{"compound": "O3-KCrS2", "system": "Vac_{Cr}[0] defect, simulation box of 28 atoms", "method": "optB88-vdW", "net spin moment of the cell [μB]": 15, "largest spin moment on one atom [μB]": 2.621}
{"compound": "Sr2TiNbO6", "space_group": "I4/m", "system": "(100) surface, 5.6 Å film", "method": "DFT-PBE", "density of states within about 0.2 eV of the Fermi level [states/eV per atom]": 0.437}
{"compound": "TaNbW2S8", "system": "freestanding sheet", "method": "DFT-PBEsol", "remark": "doubtful: it includes the strain energy of another functional's geometry", "formation energy [eV/atom]": -1.0}
{"compound": "Al2O3", "space_group": "R-3", "system": "(11-20) surface, 7.2 Å film", "lab value": "Al2O3 (phase not stated): electron affinity 1.92 eV", "method": "RPBE", "electron affinity [eV]": 3.4}